First-principles data

hybrid DFT (HSE06) run on zinc-blende Si0.5Ge0.5, Y_{Si} center, an ordered alloy, charge 0, spin 1/2, about Cs symmetry, nucleus: Si with 4 Ge at 2.39 to 2.42 Å and 1 Y at 3.33 Å, 2.39 Å from the atom with the most spin (remark: sensitive to the k-mesh; the isotropic part lacks core polarization) finished: isotropic ²⁹Si hyperfine parameter A_iso = -11.7 MHz, anisotropic ²⁹Si hyperfine constant b (A∥ = a + 2b) = -2.07 MHz
PBEsol on HSE06 geometries run on Si (elemental silicon), Te_{Si}-C_{Si}, charge +1, spin 1/2, about C3v symmetry, nucleus: Si with 4 Si at 2.34 to 2.41 Å, 3.76 Å from the atom with the most spin, mean of 6 alike (remark: sensitive to the k-mesh; the isotropic part lacks core polarization) finished: isotropic ²⁹Si hyperfine parameter A_iso = -5.67 MHz, anisotropic ²⁹Si hyperfine constant b (A∥ = a + 2b) = -1.01 MHz
r2SCAN on HSE06 geometries run on 4H-carborundum [#186], defect pair of vanadium at the silicon position and phosphorus at the carbon position, 4H polytype, charge 0, spin 1, on the quasi-cubic site of C and the quasi-cubic site of Si, about C3v symmetry, nucleus: Si with 4 C at 1.84 to 1.93 Å, 2.69 Å from the atom with the most spin, mean of 3 alike (remark: the isotropic part lacks core polarization) finished: isotropic ²⁹Si hyperfine parameter A_iso = -15.6 MHz, anisotropic ²⁹Si hyperfine constant b (A∥ = a + 2b) = -0.69 MHz
DD-PBE0 on HSE06 geometries run on hexagonal La2O3 [P-3m1], F on O's site next to Si on La's site, charge +1, spin 1/2, on the O site with 6 La at a mean 2.73 Å, about C1 symmetry, nucleus: Si with 4 O at 1.65 to 1.68 Å, part of the defect, 3.97 Å from the atom with the most spin (remark: this charge is never the stable one; the cell is far too small for this state; the isotropic part lacks core polarization) finished: isotropic ²⁹Si hyperfine parameter A_iso = -15.4 MHz, anisotropic ²⁹Si hyperfine constant b (A∥ = a + 2b) = -0.33 MHz
r2SCAN on HSE06 geometries run on sinoite (disilicon dinitride oxide), N_{O}-B_{Si}, charge -1, spin 1/2, about C1 symmetry, nucleus: Si with 4 N at 1.69 to 1.75 Å, 1.69 Å from the atom with the most spin (remark: the isotropic part lacks core polarization) finished: isotropic ²⁹Si hyperfine parameter A_iso = 39.0 MHz, anisotropic ²⁹Si hyperfine constant b (A∥ = a + 2b) = -1.67 MHz
DD-PBE0 on HSE06 geometries run on GaP (gallium monophosphide), Si_{Ga}-Si_{Ga}, charge +1, spin 1/2, about C2v symmetry, nucleus: Si with 4 P at 2.28 to 2.31 Å, part of the defect and with the most spin, mean of 2 alike (remark: the isotropic part lacks core polarization) finished: isotropic ²⁹Si hyperfine parameter A_iso = -320 MHz, anisotropic ²⁹Si hyperfine constant b (A∥ = a + 2b) = -11.5 MHz
hybrid DFT (HSE06) run on beta-Si3N4 [P63/m], Si on N's site next to Ti on Si's site, charge +2, spin 3/2, on the N site with 3 Si at a mean 1.74 Å, about Cs symmetry, nucleus: Si with 4 N at 1.73 to 1.74 Å, 4.85 Å from the atom with the most spin, mean of 2 alike (remark: the ground state is unsure; the isotropic part lacks core polarization) finished: isotropic ²⁹Si hyperfine parameter A_iso = -5.66 MHz, anisotropic ²⁹Si hyperfine constant b (A∥ = a + 2b) = -0.51 MHz
hybrid DFT (HSE06) run on alpha-quartz SiO2 [P3221], S on O's site next to interstitial H, charge 0, spin 1/2, about C1 symmetry, nucleus: Si with 3 O at 1.60 to 1.61 Å and 1 S at 2.09 Å, 2.64 Å from the atom with the most spin (remark: this charge is never the stable one; the isotropic part lacks core polarization) finished: isotropic ²⁹Si hyperfine parameter A_iso = -11.5 MHz, anisotropic ²⁹Si hyperfine constant b (A∥ = a + 2b) = -1.44 MHz